Simulation summary

| crystal | space group | case | method | remark | result | measured |
|---|---|---|---|---|---|---|
| MgBi | P-6m2, no. 187 | biaxial ε∥ = +2%, (0001) plane | DFT (LDA) | without LO-TO splitting | ω_max(Γ) 213 cm^-1 | - |
| alpha-LiAlO2 | R-3m | +1.2% biaxial strain in the (0001) plane | DFT (r2SCAN) | - | mean electronic dielectric constant ε∞ 2.933 | - |
| CsAgO | I4/mmm, no. 139 | - | PBE+D3(BJ) | - | harmonic mean of the directional hole effective masses 2.362 m₀ | - |
| AsB3O6 | C2, no. 5 | - | DFT (LDA) | - | volume per atom 10 Å^3/atom | - |
| wurtzite BeSe | P63mc | -1.5% biaxial strain in the (0001) plane | GW (G₀W₀@PBE) | - | calculated smallest direct gap 5.502 eV | unstrained BeSe (zincblende, F-43m): smallest direct gap = 5.5 eV (direct gap at zone centre) |
| ordered Mg0.2Zn0.8S | R3m, no. 160 | biaxial ε∥ = +3%, (0001) plane | PET-OMAD-S+D3(BJ) (machine-learned potential) | - | E_strained − E_unstrained 15.09 meV/atom; mean in-plane stress σ∥ (positive = tensile) 4.042 GPa | - |
| 4H-Cu | - | - | SevenNet-l3i5 (machine-learned potential) | - | G_VRH 42.92 GPa; modulus of elasticity (Hill average) 118.1 GPa; elastic tensor component C11 216.0 GPa; elastic tensor component C12 140.7 GPa; elastic tensor component C13 114.9 GPa; elastic tensor component C33 246.0 GPa | Cu (fcc, Fm-3m): shear modulus = 48.3 GPa; Cu (phase not stated): Young's modulus = 117 GPa (73 K) |
| ordered RuGe0.5Si0.5 | Pmn2_1, no. 31 | biaxial ε∥ = +1%, (001) plane | MACE-MPA-0 (machine-learned potential) | - | E_strained − E_unstrained 2.708 meV/atom; mean in-plane stress σ∥ (positive = tensile) 2.980 GPa | - |
| NiCu | Pmmn, no. 59 | (001)-plane biaxial strain: +1.5%, cell clamped out of plane | DFT-PBE | - | magnetic moment per atom 0.1 μB/atom | - |
| Ge3Sn | P-3m1 | - | PW91 | doubtful: it includes the strain energy of another functional's geometry | formation energy 0.1 eV per atom | - |
| ZrTaN2 | P-6m2 | - | DFT-PBE | - | lowest optical phonon frequency at Γ (imaginary shown as negative) 135.4 cm^-1 | - |
| SrTiRu6Si4 | P6/mmm, no. 191 | - | DFT-PBEsol | - | ρ_calc 7.561 g/cm^3; nearest-neighbor distance averaged over all atoms 2.513 angstrom; cell length a 5.454 angstrom; c 7.284 angstrom; mean Ti-site bond distance (CN = 20) 3.261 angstrom | - |
| HfZrSe2Te2 | - | 2D form | HSEsol | doubtful: the step to a band edge, which was taken from another method's bands, may not hold here | calculated smallest direct gap 0.248 eV | - |
| Co3Ni2Ag | P-3m1 | - | rev-vdW-DF2 | - | D(E) averaged from about 0.2 eV below to about 0.2 eV above EF 1.183 states/eV per atom; spin polarization ratio near the Fermi energy -71.55 %; maximum local spin moment 1.684 μB | - |
| GeSiS4 | P-4m2 | - | GW (G₀W₀@PBE) | - | calculated smallest direct gap 2.973 eV | - |
| CdZn3Se4 | P3m1 | - | DFT-PBE | - | incompressibility 53 GPa | - |
| BiNbO4 | Cmmm, no. 65 | - | WC | - | harmonic mean of the directional hole effective masses 0.371 m₀ | - |
| ordered AlP0.4As0.6 | R3m, no. 160 | - | GFN1-xTB (tight binding) | - | G_VRH 31.98 GPa; modulus of elasticity (Hill average) 82.98 GPa; elastic tensor component C11 119.1 GPa; elastic tensor component C12 47.50 GPa; elastic tensor component C13 38.57 GPa; elastic tensor component C33 126.7 GPa | - |
| GeSb2Se4 | I-4m2, no. 119 | 4 GPa | WC | doubtful: so small a gap may close between the k-points | calculated energy gap 0.1 eV | - |
| FeSbSe4 | P-6m2, no. 187 | - | rev-vdW-DF2 | - | D(E) averaged from about 0.2 eV below to about 0.2 eV above EF 0.606 states/eV per atom; spin polarization ratio near the Fermi energy -27.57 %; maximum local spin moment 1.937 μB | - |
| Nb2CrSe4 | C2/m, no. 12 | uniaxially strained by -1% along [100] | DFT (r2SCAN) | doubtful | D(E) averaged from about 0.2 eV below to about 0.2 eV above EF 0.790 states/eV per atom; E_strained − E_unstrained 0.900 meV/atom; uniaxial tensile stress (negative in compression) -1.451 GPa | - |
| ordered AuAl1.25In0.75 | P-42m, no. 111 | - | DFT-PBE | - | D(E) averaged from about 0.4 eV below to about 0.4 eV above EF 0.321 states/eV per atom | - |
| YInAlN3 | C2/m, no. 12 | - | MACE-MPA-0 (machine-learned potential) | - | volume per atom 12 Å^3/atom | - |
| W2MoS3Se3 | - | 2D form, in-plane strain: +2%, biaxial | GFN1-xTB (tight binding) | - | me* 0.49 m₀ | - |